Calculated properties

compound, system, theory, remark, "Ni 2p3/2 binding energy (referenced to the Fermi level, calibrated to one measured line) [eV]", binding energy offset of the nickel 2p3/2 photoemission peak from the substrate's own peak [eV]
clean NiAl(110), "surface Ni atom (bonded to 6 Al and 4 Ni, and to C of the adsorbate; level with the adsorbate-free surface's top heavy atom; one of 2 alike) beside intact adsorbed Cr(CO)6, areal coverage of 1.08 per square nanometer", RPBE ΔSCF on r2SCAN+rVV10 geometries, "its lab check passed, but had no case like this; at best metastable, as a reacted form is lower", 853.51, 0.64